{"formula": "KSbO3-type Ir₃La₃O₁₁", "xc": "r²SCAN, from the optical spectrum", "plasma energy of the free electrons [eV]": 0.61}